DFT results

| crystal | space group | case | theory | remark | result | measured |
|---|---|---|---|---|---|---|
| HgY | No. 221 | - | DFT-LDA | - | bulk modulus 81 GPa | - |
| stannite Cu2CdSnS4 | No. 121 | - | r²SCAN | - | volume 21 Å³ per atom | - |
| diamond cubic Si | Fd-3m | - | HSE | - | theoretical smallest direct gap 3.316 eV | smallest direct gap = 3.37 eV (298 K) |
| β-Si3N4 | P63/m | started as P63 | SevenNet-l3i5 (machine-learned potential) | - | energy relative to the P63/m structure 0.00 meV/atom | - |
| α-LaC2 | - | - | GGA-PBE | without LO-TO splitting | highest zone-center phonon 1646 cm⁻¹ | - |
| ReWS4 | No. 187 | - | GGA-PBE | doubtful: it includes the strain energy of another functional's geometry | formation energy -0.6 eV per atom | - |
| ZnIn2Se4 | No. 82 | ε_biax = -1% in the (001) plane | GGA-PBE | - | lattice constant a 5.751 Å; lattice constant c 11.88 Å; density 5.162 g/cm³; mean distance to the nearest neighbour 2.536 Å; shortest distance from In to its first shell of neighbours 2.632 Å; longest distance from In to its first shell of neighbours 2.638 Å | unstrained ZnIn2Se4 (defect chalcopyrite, I-4): a = 5.711, c = 11.42 Å (298 K), density = 5.44 g/cm³ |
| ScRh3Co3P4 | No. 6 | -2.4% strain applied along the [010] axis | PET-OMat-S (machine-learned potential) | - | energy relative to the unstrained cell 4.135 meV/atom; uniaxial stress, positive in tension -4.375 GPa | - |